{"compound": "rhombohedral TlCrF6", "space_group": "R-3, no. 148", "system": "+0.75% biaxial strain in the (0001) plane", "method": "PBEsol", "a-axis length [Å]": 5.153, "unit-cell parameter c [Å]": 14.14, "crystal density [g/cm3]": 5.676, "average distance from each atom to its closest neighbor [Å]": 1.933, "shortest F–neighbor distance in the first coordination shell [Å]": 1.895, "longest F–X distance (X = first-shell neighbor) [Å]": 1.895}